First-principles data

* ZrHf₂S₆, 2D form: GGA-PBE mh* (harmonic average over directions) 0.249 m_e
* AlN [Fm-3m], +1.6% biaxial strain in the (111) plane: PET-MAD-S 1.6 (machine-learned potential) strain-induced change in total energy 7.974 meV per atom, average in-plane stress (tensile positive) 9.587 GPa